crystal; space group; method; remark; result
Mo3Sn2V6Zn; Immm; r2SCAN; doubtful; "crystal density 8.024 g/cm^3; mean nearest-neighbour distance 2.666 angstrom; lattice constant a 4.437 angstrom; lattice constant b 6.301 angstrom; lattice constant c 13.27 angstrom; Sn-site bond length averaged over the 8 nearest neighbours 2.752 angstrom"
SrMgSi; Pnma; HSE06; -; calculated E_g 0.36 eV
Ruddlesden-Popper F7K3Zn2; -; HSE06; -; calculated E_g 6.63 eV
KLaSe2; P6_3/mmc; BEEF-vdW; -; electron band mass 1.01 m_e